| Crystal | Space group | Theory | Result |
|---|---|---|---|
| ScZrPtGa | Amm2 | r2SCAN meta-GGA | calculated band-gap energy (incl. SOC) 0.00 eV |
| IrPt₃Sb₈ | R-3 | r2SCAN meta-GGA | Drude plasma energy ħΩ_p 3.17 eV; RMS Fermi velocity 5.68 ×10⁵ m/s; product of resistivity and mean free path 29.8 ×10⁻¹⁶ Ω m²; ħω_p,min 3.16 eV; maximum plasma energy ħω_p 3.17 eV; ρ0λ along the best axis 29.6 ×10⁻¹⁶ Ω m² |
| CaPd2GaGe | P4/nmm | r2SCAN meta-GGA | orbital-resolved DOS at EF for Ca 3d (eV⁻¹ per Ca atom) 0.43; orbital-resolved DOS at EF for Pd 4d (eV⁻¹ per Pd atom) 0.31; orbital-resolved DOS at EF for Ga 4s (eV⁻¹ per Ga atom) 0.063; orbital-resolved DOS at EF for Ga 4p (eV⁻¹ per Ga atom) 0.60; orbital-resolved DOS at EF for Ge 4s (eV⁻¹ per Ge atom) 0.057; orbital-resolved DOS at EF for Ge 4p (eV⁻¹ per Ge atom) 0.61 |
| Re₂OCl₈ | C2/m | r2SCAN+rVV10 | valence-band separation Ev1 − Ev2 within the VBM spin channel 0.08 eV |
| ZrAuZn₂ | F-43m | r2SCAN meta-GGA | bare conduction-electron plasma energy Ep 5.18 eV; energy of the lowest-lying plasmon 13.55 eV; onset of interband transitions 0.46 eV; solar absorptivity of the opaque material 47 %; T_lum (film thickness 10 nm) 28 %; mean imaginary part of the interband dielectric function from 800 to 2500 nm 13 |
| Y₆Zn₅Ge | Cmmm | r2SCAN meta-GGA | bare conduction-electron plasma energy Ep 2.75 eV; minimum unscreened ħω_p over polarizations 2.33 eV; energy of the lowest-lying plasmon 13.19 eV; solar absorptivity of the opaque material 46 %; T_lum (film thickness 10 nm) 22 %; width of the hyperbolic region 0.00 eV |
| SrCaCuGeSi₂ | Fmmm | r2SCAN meta-GGA | magnitude of CQ(Ca) 0.284 MHz; highest Ca NQR frequency 0.057 MHz; electric field gradient (EFG) Vzz at copper nuclei 4.92 ×10²¹ V/m²; η of the EFG at Cu 0.37; magnitude of CQ(Cu) 26.2 MHz; highest Cu NQR frequency 13.4 MHz |
| Rb₄Th₂(P₂Se₆)₃ | P-1 | r2SCAN+rVV10 | formation energy -0.90 eV atom⁻¹ |
| BaSr₂Ga₄ | Immm | r2SCAN meta-GGA | imaginary part of the dielectric constant due to interband transitions at 0.5 eV 25; imaginary part of the dielectric constant due to interband transitions at 0.75 eV 20; imaginary part of the dielectric constant due to interband transitions at 1 eV 18; imaginary part of the dielectric constant due to interband transitions at 1.25 eV 18; imaginary part of the dielectric constant due to interband transitions at 1.5 eV 18; imaginary part of the dielectric constant due to interband transitions at 2 eV 13 |
| Ag₃Cd₂GeO₆ | C2/m | r2SCAN meta-GGA | cell volume per atom 14.0 Å3/atom |
| Mg₂Pd | I4/mcm | r2SCAN meta-GGA | calculated energy band gap 0.00 eV |
| MnH₂P₄O₁₂ | P2₁/c | r2SCAN+U | formation energy -2.19 eV atom⁻¹ |